Computed values

interstitial C at the coincidence interface of Pnma NiSi(010) with Ta-terminated WC-type TaN(0001), area per solute 1.42 nm², supercell with 5:19 surface cells, rotation angle 7.4°, in-plane strains in TaN of 3.5% and -3%
functional: r2SCAN
remark: not checked against measurements; an idealized interface, with no sites tried inside the TaN; the host has moments that may be an artifact; the conductor would break within itself first
interstitial-solute segregation energy to the TaN fracture surface from bulk NiSi (negative for favorable segregation): -3.53 eV